| Formula | Space group | System | Theory | Remark | Magnetization M [Bohr magnetons per atom] |
|---|---|---|---|---|---|
| Cr1 Li1 O4 Y1 | #14 | - | PBE+U | - | 0.3 |
| Cr1 O1 Pd1 Se1 | #6 | [001] axis strained uniaxially by -0.8% | WC | - | 0.0 |
| CaMnF2I2 | R-3m | - | r2SCAN | - | 0.8 |
| O4 Ta1 Ti1 | #119 | - | PBEsol | - | 0.1 |
| double perovskite barium manganese tungstate | - | - | r2SCAN | - | 0.0 |
| YVO3 | Imma | +2% uniaxial strain along [010] | PBEsol | - | 0.4 |
| Rb4 S4 V1 | #215 | - | r2SCAN | - | 0.1 |
| Fe2 Mn1 Ni5 Pd4 | #25 | biaxially strained by +2.4% in the (100) plane | LDA | - | 1.2 |
| Cd1 Mn2 Te3 | #164 | - | PBE | - | 0.0 |
| Co3PdNi2 | P3m1 | - | PBEsol | - | 1.1 |
| layered Li2MnO3 | #12 | at 12 gigapascals | PBEsol | - | 0.0 |
| MnFeNi2 | C2/m | - | rSCAN | not the ground state | 1.9 |
| Ga1 Te8 V4 | #216 | - | SCAN | - | 0.5 |
| manganese metagermanate ilmenite | - | at 15 gigapascals | LAK | - | 0.0 |
| Fe2 Pd1 Ru1 | #123 | biaxially strained by -2.4% in the (001) plane | PBEsol | doubtful | 0.0 |
| Fe3 La2 Ru3 Si4 | #10 | [010] axis strained uniaxially by -1% | r2SCAN | - | 0.4 |